First-principles data

Rh in Fm-3m, brittle cleavage along a (111) sheet of Sb solutes occupying Rh lattice sites, 4.0 Sb per nm² or 1 per 4 primitive cells of the plane, neutral cell, cut between atomic planes 2.19 Å apart, with Sb on the relaxed surface after cleaving by r2SCAN meta-GGA => QTAIM atomic charge q(Sb) 0.52 e, shortest Sb-Rh interatomic distance 2.706 Å, z(Sb) − z(topmost host atom) 0.32 Å
Sc-doped polar orthorhombic HfO2 (Pca2₁) with Sc on 12.5% of cation sites and charge-compensating vacancies on 3.12% of O sites, clamped to the polar phase's (001) plane at -2% biaxial strain, in its own lowest orientation, one quasi-random Hf28Sc4O62 cell by r2SCAN+rVV10 => cell volume normalized per cation site 32.89 Å³, mean biaxial stress (tension positive) -2.1 GPa
non-polar orthorhombic (Pbcn) HfO2 with La on 12.5% of the cation sites and compensating vacancies on 3.12% of the O sites, with the dopants filling adjacent cation planes in turn, normal to the polar phase's c axis, stress-free, Hf28La4O62 cell by r2SCAN+rVV10 => average effective coordination number of La 6.4, mean bond length around La 2.422 Å, average effective coordination number of Hf 5.8, mean bond length around Hf 2.086 Å, average effective coordination number of O 2.8, mean bond length around O 2.102 Å
SiC in P63mc, N on C's site at the C core of the Frank partial of vacancy type, 4H polytype, Burgers vector 1/4[0001], line along ⟨11-20⟩, fault plane (0001), lowest core structure found, one defect per 12.3 Å of line by HSE06 on r2SCAN geometries (remark: the same calculation in r2SCAN missed its lab check in Si) => binding energy to the dislocation in charge state +1 (positive = attractive) 0.83 eV
AlN(10-10), with one NH2 on each top Al and one H on each top N, band of the antisymmetric N-H stretch of hydrogen-bonded NH2 bonded to Al and Hf (one mode per cell) at the reacting site after the step N-H* + N-Hf(NH2)3* → (N)2Hf(NH2)2* + NH3 (earlier: HfCl4 binds at N-H and loses Cl as HCl, then NH3 replaces the grafted group's Cl with NH2, releasing HCl (three times)), 0.9 nm² cell by DFT (PBEsol) (remark: the product may have lower forms) => harmonic frequency 3256 cm-1
ZrSi2 in Cmcm, Ge migration by the vacancy mechanism, on Si's site, paired with a vacancy of Si, axes c < a < b by optB86b-vdW on r2SCAN geometries (remark: the same calculation in r2SCAN missed its lab check) => extrinsic diffusion activation energy (fixed vacancy concentration) 1.03 eV
antipolar orthorhombic (Pbca) Hf0.5Zr0.5O2 with Ca on 3.12% of the cation sites and Ta on 6.25% of the cation sites, stress-free, one quasi-random Zr15Hf14Ta2CaO64 cell by HSE06 on r2SCAN+rVV10 geometries (remark: not checked against measurements) => calculated band gap (counting any defect levels) 5.31 eV
bilayer of PtSSe (S-Pt-Se from the bottom) on PtSSe (Se-Pt-S from the bottom) midway between AcB CaB and AcB AbC stacking, sites lettered from the bottom, anions in capitals by optB86b-vdW (remark: not checked against measurements; sensitive to the choice of valence shells) => energy relative to AcB CaB stacking 28.64 meV per unit cell, van der Waals gap (distance between facing atomic planes) 2.845 Å
Hf0.5Zr0.5O2 in the polar orthorhombic Pca2_1 structure with Sr replacing 3.12% of the cations and O vacancies on 1.56% (compensating) and 3.12% (uncompensated) of the O sites, stress-free, one quasi-random Zr16Hf15SrO61 cell, single domain, axis 1 the long one and 3 along the polarization as counted from fluorite by DFT (PBEsol) (remark: not checked against measurements) => second-order elastic constant C44 78 GPa, second-order elastic constant C55 77 GPa, second-order elastic constant C66 112 GPa
interstitial Re inside the layer in free-standing monolayer 2H-MoS2 by r2SCAN+rVV10 (remark: the same atoms are lower as another defect; not checked against measurements) => binding energy of the free neutral atom to the sheet (positive if bound) 2.71 eV
HfSiO4 in I4_1/amd, Va_Hf–Ti_Hf pair, charge -1, spin 1/2, about C1 symmetry, nucleus: O with 1 Si at 1.58 Å and 1 Hf at 2.00 Å, 2.9 Å from the atom with the most spin by HSE06 hybrid DFT (remark: this charge is never the stable one) => smallest-magnitude principal value of the ¹⁷O hyperfine tensor 0.36 MHz, ¹⁷O A-tensor eigenvalue of intermediate magnitude 0.46 MHz, ¹⁷O principal hyperfine coupling constant (largest in magnitude) -12.4 MHz, core-polarisation term of the isotropic ¹⁷O HFCC 3.29 MHz
Sc in place of Ga at the 180° domain wall on (11-20) in wurtzite GaN, the armchair inversion boundary, charge 0, one defect per 114 Å² of wall, wall moving held flat by HSE06 on r2SCAN+rVV10 geometries (remark: not checked against measurements) => energy barrier for the domain wall to step through the defect in the easier direction 2.080 eV, domain-wall step barrier through the defect, harder direction 2.080 eV, overall activation energy for the domain wall to cross the defect, easier direction 2.375 eV, E_a for domain-wall motion past the defect (overall, hard direction) 2.387 eV, domain-wall motion barrier without the defect, for the same wall area 2.262 eV